First-principles data

Q: What does r²SCAN give for monoclinic Mo2NbTa4C7 [Cm]?
A: The DOS within ~0.4 eV of E_F is 0.383 states/eV per atom.

Q: What does vdW-DF-cx give for Rb4KI5 [I4/mmm]?
A: The calculated direct band gap is 3.875 eV.

Q: What does GGA-PBEsol give for orthorhombic Au2Co3Ru4 [Fmm2] (remark: not the ground state)?
A: The density is 13.58 g/cc, the average nearest-neighbor distance is 2.512 angstrom, the lattice parameter a is 3.726 angstrom, the unit-cell parameter b is 11.39 angstrom, the c lattice constant is 11.23 angstrom and the Au–neighbour distance averaged over the 12 closest atoms is 2.722 angstrom.

Q: What does PET-OMat-S (machine-learned potential) give for a neutral Mg_Sc center (site 1 of 3) in tetragonal Pt4Sc5Mg [P4/mmm] (40-atom supercell, referenced to the pure elements)?
A: The defect formation energy is 0.60 eV.

Task: estimate the HSE result for hexagonal CuZr6Te2 [P-62m].
Answer: calculated band-gap energy 0.00 eV

Q: What does HISS give for the (110) orthorhombic Ni2CoTe2 surface [Ibam] (10.3 Å thick layer) (remark: doubtful: it includes the strain energy of another functional's geometry)?
A: The γ_surf is 0.95 J m⁻².

Q: What does SOGGA give for a neutral C interstitial in CaPt2AlSi [P4/nmm] (30-atom cell)?
A: The DOS within ~0.4 eV of E_F is 0.400 states/eV per atom.

Task: estimate the mBEEF result for an Au_Y center in tetragonal yttrium vanadate [I4_1/amd] (sublattice concentration 1/6).
Answer: calculated largest spacing between adjacent energy levels near the Fermi level 2.112 eV and calculated energy separation between the highest filled and lowest empty states 0.733 eV
In the lab, undoped YVO4 (I41/amd) shows a band gap of 3.8 eV.

Task: estimate the HSE result for a F_O center in a sheet of nickel(IV) oxide (sublattice concentration 1/24) (remark: doubtful).
Answer: EA 7.13 eV

Q: What does HSE give for a neutral Ge_Sn center (site 3 of 5) in monoclinic Si6GeSn5 [Cm] (36-atom supercell, referenced to the pure elements) (remark: doubtful: it includes the strain energy of another functional's geometry)?
A: The defect formation energy is -0.20 eV.

Q: What does optB86b-vdW give for a neutral Al_Ni center in cubic AlNiRuMg [F-43m] (32-site supercell)?
A: The DOS within ~0.4 eV of E_F is 0.343 states/eV per atom.

Task: estimate the PBEsol+D3 result for a Bi_S center in tetragonal SnCdAg2S4 [I-42m] (sublattice concentration 1/16) (remark: doubtful: it includes the strain energy of another functional's geometry).
Answer: substitution energy 1.93 eV

Task: estimate the DFT-LDA result for a Sn_Al center in rhombohedral lanthanum aluminium oxide (sublattice concentration 1/8) (remark: doubtful: it includes the strain energy of another functional's geometry).
Answer: substitution energy 7.55 eV

Q: What does SevenNet-l3i5 (machine-learned potential) give for TiNi2Si6 [C2/m] (remark: doubtful: it relaxed to a cell whose proportions differ from the given one's by over 8%)?
A: The atomic volume is 14.3 Å³/atom.

Q: What does r²SCAN give for tetragonal AuLaO [P4/nmm]?
A: The directionally averaged hole effective mass (harmonic mean) is 0.545 m_e.

Task: estimate the HISS result for the (11-20) surface of CoCu6Al [R-3m] (4.0 Å film).
Answer: E_vac − E_F 4.51 eV

Task: estimate the GGA-PBEsol result for a neutral V_Ta center in tetragonal Nb6Ta [I4/mmm] (35-site supercell).
Answer: DOS within ~0.4 eV of E_F 1.341 states/eV per atom

Q: What does r²SCAN give for an Ag_Cu center in rhombohedral cuprous nitrate [R-3c] (sublattice concentration 1/8)?
A: The absorption edge at α = 10 μm⁻¹ is 1.007 eV, the reflectance (589 nm) is 42.62 %, the optical constant n at 589 nm is 1.604, the imaginary refractive index (589 nm) is 2.098, the optical constant n at 193 nm is 1.545 and the imaginary refractive index (193 nm) is 0.818.

Q: What does DFT-LDA give for the (010) monoclinic In2PdSr2 surface [C2/m] (8.8 Å thick layer)?
A: The calculated band-gap energy is 0.00 eV.

Q: What does GGA-PBEsol give for Ti2RuPtBi2 [I-42d]?
A: The formation energy per atom is -0.41 eV per atom.

Task: estimate the GGA-PBEsol result for Sn substituting for Si in Sc3SiC [Pm-3m] (1 in 8).
Answer: substitution energy -0.57 eV

Q: What does GGA-PBEsol give for the (100) tetragonal Ga2Pd7Sc surface [I4/mmm] (6.0 Å thick layer)?
A: The E_vac − E_F is 4.59 eV.

Task: estimate the MACE-MPA-0 (machine-learned potential) result for a S_Te center in a sheet of tungsten(IV) telluride (sublattice concentration 1/24).
Answer: substitution energy -1.19 eV

Q: What does r²SCAN give for tetragonal GaLa3O [P4/mmm]?
A: The atomic volume is 24.4 Å³/atom.